DFT results

adsorbate-free Ge(100) with buckled Ge-Ge dimers in a p(2×2) arrangement, surface Ge atom (bonded to 3 Ge, and to Hf of the adsorbate; 0.5 Å below the adsorbate-free surface's top heavy atom) beside intact adsorbed HfI4, coverage 0.78 per nm²; r2SCAN ΔSCF on r2SCAN+rVV10 geometries (remark: its lab check passed, but had no case like this; a 3p hole stands in for the 3d one); core-level Ge 3d5/2 binding energy (from the vacuum level of the adsorbate-free surface, calibrated to one measured line): 33.55 eV; core-level Ge 3d5/2 binding-energy shift (relative to the substrate's own line): -0.25 eV; initial-state part of the Ge 3d5/2 shift (relative to the substrate's own line): -0.23 eV; final-state (screening) part of the Ge 3d5/2 shift (relative to the substrate's own line): -0.02 eV
uncovered (100) face of Si0.5Ge0.5, reconstructed into asymmetric dimers with primitive (2×2) periodicity, surface Ge atom (bonded to 2 Si and Ge, and to Ru of the adsorbate; 0.7 Å below the adsorbate-free surface's top heavy atom) beside intact adsorbed Ru(EtCp)2, coverage 0.82 per nm²; HSE06 ΔSCF on r2SCAN+rVV10 geometries (remark: its lab check passed, but had no case like this; one random arrangement of the alloy; partly dissociated, with a bond stretched by over 18%; a 3p hole stands in for the 3d one); core-level Ge 3d5/2 binding energy (from the vacuum level of the adsorbate-free surface, calibrated to one measured line): 33.93 eV; core-level Ge 3d5/2 binding-energy shift (relative to the substrate's own line): -0.01 eV